First-principles data

Task: estimate the HSE06 hybrid DFT result for a-SiO2 model B, O migration path NH-Ge-CH2 (two O replaced by NH and CH2, Si(4+) replaced by Ge, around #1, Si-O-Si 117 and 130 deg, strain -2.1%).
Answer: reaction energy ΔE for the diffusion step -1.44 eV and E_m 2.82 eV

Task: estimate the r2SCAN (VASP, relaxed, cells: 2) result for sample 11 of the contact of amorphous Ti0.50Si0.50 on silicon with Si replaced by Al at plane 3, site 1 (4 Si neighbours).
Answer: segregation energy relative to the bulk -0.66 eV, electron Schottky barrier shift Δφ_Bn 0.224 eV and change in volume relative to the undoped structure 1.64 Å3

Task: estimate the r2SCAN (CP2K, on a learned potential's structure, mesh ang: 28, transmission mesh ang: 130) result for a Σ9(114) grain boundary in Mo, second form, with S in hole 3.
Answer: grain boundary specific resistivity 1.196 fΩ m²

Q: What does LDA (CP2K, on a learned potential's structure) give for the O-doped Cu Σ5(100) twist GB (interstitial site 1)?
A: The grain boundary specific resistivity is 0.466 fΩ m².

Q: What does r2SCAN meta-GGA give for the P-decorated (10-11) grain boundary of Ru (interstitial site no. 2)?
A: The mean segregation energy ΔE_seg per point defect is 0.0800 eV, the grain boundary energy is 0.66 J/m2 and the excess volume per unit grain boundary area is 1.22 Å.

Task: estimate the r2SCAN (our DFT code, on a learned potential's structure, mesh ang: 28, transmission mesh ang: 130) result for the Cl-decorated Σ9(114) GB of W (interstitial position 1).
Answer: grain boundary specific resistivity 1.863 fΩ m²

Task: estimate the OrbMol (a learned potential, on PBE0 structures) result for F2(H3SiO)Si-SiF3 (SiF2 elimination).
Answer: reaction energy 1.020 eV

Q: What does r2SCAN (VASP) give for O on Ta/Ir/Ta(110) (ε = -2%)?
A: The O chemisorption energy at 1/4 ML is -5.26 eV, the adsorption energy E_ads of the O added between 1/4 and 1/2 ML is -4.94 eV and the adsorption energy of oxygen on increasing the coverage from 1/2 to 1 ML is -4.29 eV.

Q: What does ωB97M-V (PySCF) give for AlH insertion into H3Si-OH?
A: The complex binding energy is 44.31 kJ/mol.

Q: What does BEEF-vdW (VASP, free layers: 2, k points: 12, layers: 4, vacuum ang: 16) give for O* on strained Sc(0001) (ε = -2%)?
A: The O chemisorption energy at 1/4 ML is -6.13 eV and the adsorption energy E_ads of the O added between 1/4 and 1/2 ML is -6.12 eV.

Q: What does MP2 (Psi4, basis: jun-cc-pV(Q+d)Z) give for an isolated HF2Si–OSiF3 molecule?
A: The reaction energy ΔE_r with CF• is -1.249 eV.

Q: What does r2SCAN (CP2K, relaxed, arrangements: 3) give for Si diffusion at the +3.2%-strained SiO2/Si(110) interface along the O–Si⁴⁺–O path (model C, hop around site 1, ∠Si–O–Si = 123° and 144°)?
A: The formation energy referenced to the atom in crystalline Si is 3.34 eV.

Q: What does BEEF-vdW (VASP) give for the O adlayer formed by exposing a monolayer of Pt on Ir(111) to 100 langmuir of O2 at 300 K?
A: The ΔE_ads for the last O atoms to adsorb is -0.55 eV and the E_ads,avg(O) is -0.47 eV.

Task: estimate the r2SCAN (CP2K, on a learned potential's structure, mesh ang: 28, transmission mesh ang: 130) result for a Σ5(210) iridium grain boundary with carbon occupying interstitial position 1.
Answer: grain boundary specific resistivity 0.688 fΩ m²

Q: What does LDA (VASP, on a learned potential's structure, mesh ang: 32) give for a Σ19(331) grain boundary in Rh with S at interstitial site 1?
A: The mean segregation energy ΔE_seg per point defect is -1.48 eV and the grain boundary energy is -0.0800 J/m2.

Task: estimate the HSE06 + spin-orbit coupling result for B for Si in the film (site 8, with 7 Ti and 1 Si as neighbours) at a contact of amorphous Ti0.50Si0.50 on Si, sample 1.
Answer: segregation energy relative to the bulk -0.94 eV and electron Schottky barrier shift Δφ_Bn 0.076 eV

Task: estimate the MP2 (PySCF, basis: jun-cc-pV(Q+d)Z) result for AlH insertion into H3Si-OCH3.
Answer: complex binding energy 57.63 kJ/mol

Q: What does kinetic Monte Carlo on BEEF-vdW (VASP) give for oxygen on Rh(111), after 1000 L of O2 at 250 K?
A: The θ_O is 0.51 ML.

Q: What does r2SCAN (our DFT code, on a learned potential's structure, mesh ang: 32) give for a Σ5(310) iridium grain boundary with silicon occupying interstitial position 1?
A: The mean segregation energy ΔE_seg per point defect is -1.23 eV.

Task: estimate the r2SCAN (VASP, relaxed, arrangements: 3, test path: True) result for the oxygen diffusion step along O–V–CH2, with Si(IV) replaced by vanadium and one O by CH2, in non-crystalline SiO2 with a vacant oxygen site (around site no. 63, where the Si–O–Si angles are 127° and 147°).
Answer: E_m 0.0900 eV

Task: estimate the r2SCAN+rVV10 (our DFT code, mesh ang: 32) result for the (100) twist grain boundary (Σ5) of cobalt decorated with B on the tightest substitutional site, N on the most spacious one and F in interstitial position 3.
Answer: mean segregation energy ΔE_seg per point defect -1.31 eV

Q: What does HSE06 + spin-orbit coupling give for Sn for Ge in plane 2 (site 4, with 1 Ti, 3 Ge and 1 Si as neighbours) at a contact of amorphous Ti0.33(Si,Ge)0.67 on Si0.5Ge0.5, sample 4?
A: The segregation energy relative to the bulk is 0.03 eV and the electron Schottky barrier shift Δφ_Bn is 0.000 eV.

Q: What does PET-MAD (a learned potential) give for a Σ13(134) grain boundary in Mo with its tight atom taken out, in a 2-fold cell?
A: The mean segregation energy ΔE_seg per point defect is -0.0127 eV, the grain boundary energy is 2.569 J/m2 and the excess volume per unit grain boundary area is 0.349 Å.

Q: What does r2SCAN (VASP, unrelaxed, k points: 4) give for sample 2 of the contact of amorphous Ti0.50Ge0.50 on germanium with Ge replaced by As at plane 3, site 1 (4 Ge neighbours)?
A: The segregation energy relative to the bulk is -0.51 eV and the electron Schottky barrier shift Δφ_Bn is -0.424 eV.